Simulation summary

When a-Hf$_{0.7}$Ta$_{0.3}$O$_{2.15}$ on a Si$_3$Ge substrate is calculated with r²SCAN (remark: a learned potential made the glass; this method failed its lab check), the density of the insulating layer is 8.324 g/cm^3 and the insulator ε$_∞$ is 4.123. We ran r²SCAN on a-Ge$_{0.6}$Ti$_{0.4}$O$_2$ on a GaN substrate (remark: a learned potential made the glass) and found that its density of the insulating layer is 3.246 g/cm^3 and its insulator ε$_∞$ is 3.044. When a-B$_{0.5}$Ti$_{0.5}$O$_{1.07}$N$_{0.46}$ on a 4H-SiC substrate is calculated with r²SCAN (remark: a learned potential made the glass), the density of the insulating layer is 2.758 g/cm^3 and the insulator ε$_∞$ is 4.264. When a-Tb$_{0.7}$La$_{0.3}$O$_{1.5}$ on a GaN substrate is calculated with r²SCAN (remark: a learned potential made the glass), the density of the insulating layer is 7.216 g/cm^3 and the insulator ε$_∞$ is 3.951. We ran r²SCAN on amorphous Ta0.9Be0.1O2.01N0.22 on monolayer WSe2 (remark: a learned potential made the glass; this method failed its lab check) and found that its density of the insulating layer is 7.085 g/cm^3 and its insulator ε$_∞$ is 4.242. When a-Y$_{0.9}$Ta$_{0.1}$O$_{1.6}$ on a single-layer MoSe$_2$ substrate is calculated with r²SCAN (remark: a learned potential made the glass; this method failed its lab check), the density of the insulating layer is 5.282 g/cm^3 and the insulator ε$_∞$ is 3.793. When a-Zr$_{0.7}$Nb$_{0.3}$O$_{1.31}$N$_{0.56}$ on a GaN substrate is calculated with r²SCAN (remark: a learned potential made the glass), the density of the insulating layer is 5.331 g/cm^3 and the insulator ε$_∞$ is 5.913. We ran r²SCAN on a-Ga$_2$Si$_2$O$_7$ on a Ge substrate (remark: a learned potential made the glass; this method failed its lab check) and found that its density of the insulating layer is 3.171 g/cm^3 and its insulator ε$_∞$ is 2.478. We ran r²SCAN on a-ZrO$_{1.71}$N$_{0.19}$ on a Si substrate (remark: a learned potential made the glass; this method failed its lab check) and found that its density of the insulating layer is 5.186 g/cm^3 and its insulator ε$_∞$ is 4.748. We ran r²SCAN on a-Tb$_2$O$_3$ on a GaN substrate (remark: a learned potential made the glass) and found that its density of the insulating layer is 7.695 g/cm^3 and its insulator ε$_∞$ is 3.812. We ran r²SCAN on a-TiZnO$_3$ on a GaN substrate (remark: a learned potential made the glass) and found that its density of the insulating layer is 4.268 g/cm^3 and its insulator ε$_∞$ is 4.369. When amorphous Zr0.8Hf0.2O2 on InAs is calculated with r²SCAN (remark: a learned potential made the glass; this method failed its lab check), the density of the insulating layer is 6.106 g/cm^3 and the insulator ε$_∞$ is 4.510. When amorphous Hf0.9La0.1O1.95 on GaAs is calculated with r²SCAN (remark: a learned potential made the glass; this method failed its lab check), the density of the insulating layer is 8.592 g/cm^3 and the insulator ε$_∞$ is 4.111. We ran r²SCAN on a-SiO$_{1.22}$N$_{0.52}$ on a single-layer MoSe$_2$ substrate (remark: a learned potential made the glass; this method failed its lab check) and found that its density of the insulating layer is 2.412 g/cm^3 and its insulator ε$_∞$ is 2.592. When a-Y$_2$Zr$_2$O$_7$ on a GaN substrate is calculated with r²SCAN (remark: a learned potential made the glass), the density of the insulating layer is 5.109 g/cm^3 and the insulator ε$_∞$ is 4.062. When a-Hf$_{0.8}$Er$_{0.2}$O$_{1.9}$ on a GaN substrate is calculated with r²SCAN (remark: a learned potential made the glass), the density of the insulating layer is 8.963 g/cm^3 and the insulator ε$_∞$ is 4.051. When amorphous Mg0.7Sc0.3O1.15 on monolayer WSe2 is calculated with r²SCAN (remark: a learned potential made the glass; this method failed its lab check), the density of the insulating layer is 3.198 g/cm^3 and the insulator ε$_∞$ is 3.325. When a-P$_{0.6}$Ta$_{0.4}$O$_{2.5}$ on a GaN substrate is calculated with r²SCAN (remark: a learned potential made the glass), the density of the insulating layer is 4.004 g/cm^3 and the insulator ε$_∞$ is 2.794. When a-Ta$_{0.6}$Mg$_{0.4}$O$_{1.9}$ on a 4H-SiC substrate is calculated with r²SCAN (remark: a learned potential made the glass), the density of the insulating layer is 6.147 g/cm^3 and the insulator ε$_∞$ is 3.558. We ran r²SCAN on a-P$_{0.5}$Ti$_{0.5}$O$_{1.93}$N$_{0.21}$ on a GaN substrate (remark: a learned potential made the glass) and found that its density of the insulating layer is 2.525 g/cm^3 and its insulator ε$_∞$ is 3.133. We ran r²SCAN on a-Ga$_{0.6}$Ta$_{0.4}$O$_{1.16}$N$_{0.5}$ on a GaN substrate (remark: a learned potential made the glass) and found that its density of the insulating layer is 6.420 g/cm^3 and its insulator ε$_∞$ is 4.376. When a-Hf$_{0.5}$In$_{0.5}$O$_{1.5}$N$_{0.17}$ on a 4H-SiC substrate is calculated with r²SCAN (remark: a learned potential made the glass), the density of the insulating layer is 7.839 g/cm^3 and the insulator ε$_∞$ is 4.415. When a-Ge$_{0.7}$Ta$_{0.3}$O$_{2.15}$ on a Ge substrate is calculated with r²SCAN (remark: a learned potential made the glass; this method failed its lab check), the density of the insulating layer is 4.462 g/cm^3 and the insulator ε$_∞$ is 2.842. We ran r²SCAN on amorphous Zr0.6Ti0.4O2 on GaN (remark: a learned potential made the glass) and found that its density of the insulating layer is 4.575 g/cm^3 and its insulator ε$_∞$ is 4.676.